{"compound": "BaTeS2", "space_group": "Imm2", "method": "r2SCAN+rVV10", "C44 [GPa]": 20.6, "C55 [GPa]": 18.9, "C66 [GPa]": 8.7}
{"compound": "Ag3Au3Al2", "space_group": "P-62m", "method": "r2SCAN", "V/N [A^3/atom]": 16.9}
{"compound": "Mg2Co", "space_group": "Fddd", "method": "r2SCAN", "cobalt electric field gradient (V_zz) [×10²¹ V/m²]": 3.01, "electric field gradient asymmetry η at the cobalt nucleus": 0.17, "magnitude of the Co quadrupole coupling constant [MHz]": 30.5, "maximum cobalt nuclear quadrupole resonance (NQR) frequency [MHz]": 6.52}
{"compound": "La2MnO6", "space_group": "C2/c", "method": "r2SCAN+U", "NN Mn–O separation [Å]": 1.63, "NN La–O separation [Å]": 2.38}
{"compound": "C14H26Cl8Cu2N4O2", "space_group": "P-1", "method": "r2SCAN+rVV10", "effective mass of holes in a direction inclined at 2° to [1−10] [m0]": 20}
{"compound": "Ta2Nb4C3S3", "space_group": "C2/c", "method": "r2SCAN", "avg. Bader charge (Ta) [e]": 1.77, "avg. Bader charge (Nb) [e]": 1.51, "avg. Bader charge (C) [e]": -1.93, "avg. Bader charge (S) [e]": -1.27}
{"compound": "Ti2FeAl2", "space_group": "I41/amd", "method": "r2SCAN", "D(E_F) [per eV per atom]": 0.20}
{"compound": "RuZn", "space_group": "P4/nmm", "method": "r2SCAN", "unscreened intraband plasma energy [eV]": 3.37, "smallest principal Drude plasma energy ħω_p [eV]": 3.25, "lowest plasmon energy [eV]": 12.34, "solar absorptance α_s (opaque) [%]": 39, "daylight transmittance of a 10 nm film [%]": 8, "width of the hyperbolic region [eV]": 0.00}